First-principles data

With HSE06, we obtain for MnGa2S2O2 (C2) (remark: not the ground state) a computed E_g of 2.70 eV.
With HISS, we obtain for Tl2Al2SSe3 (P3m1) ((0001)-plane biaxial strain: -3%) a computed E_g of 0.41 eV.
Calculations on AlNiCrTi (F-43m) (uniaxial [001] strain of +2.4%, laterally clamped) with HSE06 (remark: doubtful: the gap is so narrow that the bands may be crossed or inverted) yield a computed E_g of 0.13 eV.
With HSE06, we obtain for GaInB2N4 (Amm2) (+1.2% strain applied along the [010] axis) a computed E_g of 3.16 eV.